Computed values

Compound & Space group & Functional & Remark & Formation energy [eV/atom] \\
\hline
Ta3Al5 & Pmmm & DFT-LDA & doubtful: it includes the strain energy of another functional's geometry & -0.22 \\